Crystal; Symmetry; Case; Theory; Remark; Result
Mn3B2; P4/mbm; (101) surface, 7.7 Å film; HISS; -; "density of states within about 0.2 eV of the Fermi energy 0.277 states/eV per atom; spin polarization near the Fermi level -4.48 %; largest single-site spin moment (m_max) 3.856 μB"
cubic Y2CuGa; No. 225; -; r²SCAN; -; "density of states within about 0.2 eV of the Fermi energy 0.621 states/eV per atom; average Fermi velocity 3.233 10⁵ m/s"
rhombohedral Sc4RhPd2Au (10-10) surface; No. 166; 5.3 Å slab; r²SCAN; -; density of states within about 0.2 eV of the Fermi energy 0.708 states/eV per atom
AgRu; R-3m; (11-20) surface, 9.5 Å film; LDA; -; density of states within about 0.2 eV of the Fermi energy 1.459 states/eV per atom
orthorhombic ordered NbNiGe0.5Si0.5 (010) surface; No. 26; 21.3 Å slab; PBEsol; -; density of states within about 0.2 eV of the Fermi energy 0.729 states/eV per atom
tetragonal Sr2TaO4 (100) surface; No. 139; 10.0 Å slab; r²SCAN+D3(BJ)-ATM; -; density of states within about 0.2 eV of the Fermi energy 0.343 states/eV per atom
Nb6Mo5Ge; Immm; (001) surface, 6.8 Å film; HSE03; -; density of states within about 0.2 eV of the Fermi energy 0.947 states/eV per atom
tetragonal Ba3Cu2O6 (101) surface; No. 139; 11.5 Å slab; r²SCAN; -; density of states within about 0.2 eV of the Fermi energy 0.655 states/eV per atom
orthorhombic NiAl2 (100) surface; No. 71; 4.7 Å slab; r²SCAN; -; density of states within about 0.2 eV of the Fermi energy 0.365 states/eV per atom
tetragonal AmOCl (100) surface; No. 129; 9.9 Å slab; PBEsol; doubtful; "density of states within about 0.2 eV of the Fermi energy 1.468 states/eV per atom; spin polarization near the Fermi level 100 %"
tetragonal Sc4Zr (110) surface; No. 87; 15.2 Å slab; N12; -; density of states within about 0.2 eV of the Fermi energy 1.639 states/eV per atom
Sc2PtPd; -; (110) surface slab, ~9 Å thick, outermost Pd replaced by Ru; PBEsol; doubtful; density of states within about 0.2 eV of the Fermi energy 0.608 states/eV per atom
tetragonal CaMgGa2Al (100) surface; No. 119; 10.6 Å slab; r²SCAN+rVV10; -; density of states within about 0.2 eV of the Fermi energy 0.355 states/eV per atom
monoclinic Nb2Mo2CN3; No. 10; -; WC; -; density of states within about 0.2 eV of the Fermi energy 0.278 states/eV per atom
orthorhombic NbV2C (010) surface; No. 63; 13.2 Å slab; HSE06; -; density of states within about 0.2 eV of the Fermi energy 0.467 states/eV per atom
Rh2CoAl; -; (11-20) surface slab, ~8 Å thick, outermost Al replaced by Ni; PBEsol; -; "density of states within about 0.2 eV of the Fermi energy 1.378 states/eV per atom; spin polarization near the Fermi level -18.39 %; largest single-site spin moment (m_max) 1.722 μB"
LuCuSi; P63/mmc; (11-20) surface, 8.1 Å film; HSE06; doubtful; density of states within about 0.2 eV of the Fermi energy 0.155 states/eV per atom
orthorhombic MnFeB2 (010) surface; No. 38; 7.2 Å slab; PBEsol; -; "density of states within about 0.2 eV of the Fermi energy 0.575 states/eV per atom; spin polarization near the Fermi level -13.37 %; largest single-site spin moment (m_max) 2.766 μB"
Nb6NiCu; I4/mmm; (100) surface, 4.6 Å film; HISS; doubtful; density of states within about 0.2 eV of the Fermi energy 0.805 states/eV per atom
rhombohedral Ni2AuSn4 (11-20) surface; No. 166; 6.3 Å slab; r²SCAN+rVV10; -; density of states within about 0.2 eV of the Fermi energy 0.567 states/eV per atom
Sc5AuAl4; P4/mmm; -; HSE06; doubtful; density of states within about 0.2 eV of the Fermi energy 0.417 states/eV per atom
tetragonal ordered CdSe0.5Te0.5 (100) surface; No. 129; 6.2 Å slab; PBEsol+D3(BJ); -; density of states within about 0.2 eV of the Fermi energy 0.386 states/eV per atom
MnAu4Ag; P4/mmm; (101) surface, 9.4 Å film; vdW-DF-C09; "not the ground state; doubtful"; "density of states within about 0.2 eV of the Fermi energy 0.374 states/eV per atom; spin polarization near the Fermi level -20.69 %"
monoclinic Pd2NiF8 (100) surface; No. 12; 4.5 Å slab; r²SCAN; not the ground state; "density of states within about 0.2 eV of the Fermi energy 0.474 states/eV per atom; spin polarization near the Fermi level -69.79 %; largest single-site spin moment (m_max) 1.011 μB"
tetragonal Y4Ru3Ni (100) surface; No. 139; 9.5 Å slab; HSE06; -; density of states within about 0.2 eV of the Fermi energy 0.573 states/eV per atom
NiAs-type AlP (10-10) surface; No. 194; 15.5 Å slab; PBEsol; -; density of states within about 0.2 eV of the Fermi energy 0.226 states/eV per atom
SmH2; Fm-3m; (111) surface, 9.4 Å film; PBEsol; -; "density of states within about 0.2 eV of the Fermi energy 2.865 states/eV per atom; spin polarization near the Fermi level 95.93 %; largest single-site spin moment (m_max) 5.363 μB"
hexagonal Bi3Se3O (0001) surface; No. 176; 12.1 Å slab; GAM; -; density of states within about 0.2 eV of the Fermi energy 0.392 states/eV per atom
tetragonal HfPdNi (100) surface; No. 107; 8.2 Å slab; v2-sregTM; -; density of states within about 0.2 eV of the Fermi energy 0.560 states/eV per atom
hexagonal Sr3AuIn3Ge2 (10-10) surface; No. 189; 6.5 Å slab; HSE06; -; density of states within about 0.2 eV of the Fermi energy 0.741 states/eV per atom
trigonal ordered Ba0.5Sr0.5PdP (11-20) surface; No. 164; 8.3 Å slab; WC; -; density of states within about 0.2 eV of the Fermi energy 0.753 states/eV per atom
tetragonal Rh3Sn (100) surface; No. 139; 5.9 Å slab; r²SCAN; -; density of states within about 0.2 eV of the Fermi energy 0.977 states/eV per atom